Computed values

With r2SCAN + T-matrix and Boltzmann transport, we obtain for a phosphorus interstitial defect in beta-silicon nitride (charge +2, 1 unpaired electron, no free-carrier scattering, 1e20 defects/cm³, averaged over directions) (remark: this method missed its lab check on dopants that give free carriers; the defect's scattering is probably a little low; leaves out scattering by the defect's spin or reorientation; this method makes the pure crystal's conductivity far too high) a kL (T = 200 K) of 147 W/(m K), a kL (T = 400 K) of 79.7 W/(m K) and a kL (T = 600 K) of 55.6 W/(m K).

Calculations on zinc-site germanium in zinc selenide (neutral, 1e20 defects/cm³) with HSE06 (partly with r2SCAN force constants) + T-matrix and Boltzmann transport (remark: the same calculation in r2SCAN missed its lab check; from a small supercell, whose images affect the defect strongly) yield a kL (T = 200 K) of 13.8 W/(m K), a kL (T = 400 K) of 7.80 W/(m K) and a kL (T = 600 K) of 5.28 W/(m K).